Q: What does PBE0-D3(BJ) on r2SCAN+rVV10 geometries give for the reaction Ta-O + H2 → Ta-H + H-O of one molecule with one Ta-O bond in vitreous Ta₂O₅ (one site selected for a low-lying transition state and product, d(Ta–O) = 1.98 Å, ∠Ta–O–Ta = 105°, attacked Ta with 5 O neighbors, leaving O with 2 Ta) (remark: the same calculation in r2SCAN+rVV10 missed its lab check on reaction energies; a learned potential made the glass; other bonds change too; the search is unsure in glasses with a metal; reducing the cations instead may be far more favourable; the attacked bond doesn't fully break)?
A: The ΔE_rxn (vs. free molecule + empty glass, negative = favourable) is 0.10 eV.

Task: estimate the r2SCAN on r2SCAN+rVV10 geometries result for the reaction Si-O + NH3 → Si-NH2 + H-O of one molecule with one Si-O bond in vitreous Al₂SiO₅ (typical-bond average, N = 3) (remark: the same calculation in r2SCAN+rVV10 missed its lab check on reaction energies; a learned potential made the glass; the search is unsure in glasses with a metal; at some sites the attacked bond doesn't fully break).
Answer: ΔE_rxn (vs. free molecule + empty glass, negative = favourable) 1.50 eV

Q: What does optB88-vdW//rev-vdW-DF2 give for the elementary step TiHBr₃* → TiBr₃* + H* on the Al-terminated (110) surface of γ-TiAl (remark: this method puts whole depositions too far uphill)?
A: The ΔE_rxn (species adsorbed separately) is -0.01 eV.

Q: What does optB88-vdW//rev-vdW-DF2 give for the reaction Ir(acac)(CO)2* → Ir(CH3C(O)CC(CH3)O)(CO)2* + H* on Ir(111) precovered with 5.0 O per nm² (1.61 nm² cell, acac: acetylacetonate) (remark: this method puts whole depositions too far uphill)?
A: The ΔE_rxn (species adsorbed separately) is -0.02 eV.

Q: What does rev-vdW-DF2//r2SCAN+rVV10 give for the reaction O-H* + O-Si(SiCl3)Cl2* → (O)2Si(SiCl3)Cl* + HCl (later ligand exchange; following O-H* + Si2Cl6 → O-Si(SiCl3)Cl2* + HCl; the grafted Si is bonded to one O and two OH of the surface; SiCl3 = trichlorosilyl) on (0001)-oriented α-Al₂O₃ with a hydroxylated surface, 15.3 bridge-bonded OH per nm² (1.37 nm² surface cell) (remark: not checked against measurements; other bonds change too)?
A: The reaction energy to the separated products is 0.88 eV.

Task: estimate the optB88-vdW//rev-vdW-DF2 result for the reaction CH2C(C)C(CH)CH2* → CH2C(C)C(C)CH2* + H* on Ru(10-15) (remark: not checked against measurements).
Answer: ΔE_rxn (species adsorbed separately) -0.33 eV

Q: What does r2SCAN+rVV10 give for the reaction O-H* + MoO2Br2 → O-MoO2Br* + HBr on amorphous TiO2 with 4.1 OH per nm² (1.46 nm² cell) (remark: not checked against measurements; one patch of a glass that a learned potential made)?
A: The reaction energy from the separated reactants to the adsorbed products is -0.98 eV, the overall energy change of reaction from isolated reactants to isolated products is -0.51 eV and the reaction energy for desorption of the gaseous product is 0.47 eV.

Task: estimate the r2SCAN+rVV10 result for the reaction Mo(CO)6 → Mo(CO)5* + CO on a-Si₂N₂O (NH₂: 1.7 nm⁻², OH: 3.4 nm⁻², NH: 3.4 nm⁻²) (1.18 nm² supercell) (remark: not checked against measurements; its edge-sharing tetrahedra may be unusually reactive; one patch of a glass that a learned potential made; the slab has a lower form).
Answer: reaction energy from the separated reactants to the adsorbed products 0.11 eV, overall energy change of reaction from isolated reactants to isolated products 0.31 eV and reaction energy for desorption of the gaseous product 0.20 eV

Task: estimate the r2SCAN+rVV10//rev-vdW-DF2 result for the surface step BH₃* + Br* → BH₂* + HBr* on the (110) face of molybdenum (remark: not checked against measurements).
Answer: ΔE_rxn (species adsorbed separately) 2.49 eV

Q: What does rev-vdW-DF2//r2SCAN+rVV10 give for the reaction O-H* + MoCl5 → O-MoCl4* + HCl at a full inhibitor layer of butylphosphonic acid (bound by BuPO3H2 + OH* → PC4H10O3* + H2O; 3.3 per nm²), less one molecule per cell, on amorphous HfO₂ with 6.7×10¹⁴ OH/cm² (1.19 nm² supercell) (remark: not checked against measurements; a product has no bond to the surface, and might desorb; one patch of a glass that a learned potential made)?
A: The reaction energy from the separated reactants to the adsorbed products is -1.36 eV.

Task: estimate the optB88-vdW//rev-vdW-DF2 result for CCN* dissociation into CN* and C* on the Si-terminated TaSi₂(101̄2) surface (remark: not checked against measurements; the surface itself rearranges).
Answer: ΔE_rxn (species adsorbed separately) 0.61 eV

Q: What does r2SCAN+rVV10//rev-vdW-DF2 give for c-C5(ads) → CCCCC(ads) on Rh(111) (ring-C5: a ring of bare carbon atoms) (remark: not checked against measurements; the slab's lower magnetic state isn't used)?
A: The ΔE_rxn (species adsorbed separately) is -1.76 eV.

Q: What does rev-vdW-DF2 give for dissociation of adsorbed WOCl₂ into WCl₂* and O* on Si-terminated t-WSi₂(112) (tetragonal) (remark: this method puts whole depositions too far uphill; the surface itself rearranges)?
A: The ΔE_rxn (species adsorbed separately) is -0.58 eV.

Q: What does r2SCAN+rVV10 give for the reaction Ge2H6(g) → GeH3* + GeH3* (dissociative adsorption; the two halves go to facing atoms of two dimer rows) at whichever two nearby dimer atoms give the lowest path (bare Si and bare Si) on clean Si(001)-2×1, strained by −3.0% in its plane (2.22 nm² cell) (remark: not checked against measurements; a state with two lone dangling bonds may have a lower, spin-polarized form)?
A: The E(product) − E(separated reactants) is -2.05 eV.

Task: estimate the RPBE//r2SCAN+rVV10 result for the reaction H* + H* → H2(g) (recombinative desorption; both atoms leave one Ge atom) with both atoms from the first of two neighbouring top atoms that aren't dimerised (GeH-H and SnH-H) on H-covered Ge(001)-2×1 (2.56 nm² cell) (remark: not checked against measurements).
Answer: reaction energy to the separated products 0.21 eV and energy of reaction to the adsorbed products (desorption not included) 0.69 eV

Q: What does RPBE//rev-vdW-DF2 give for the elementary step CH₂CH* + * → C₂H₂* + H* on C54-TiSi₂(111) with Si termination (remark: not checked against measurements)?
A: The ΔE_rxn (species adsorbed separately) is 0.06 eV.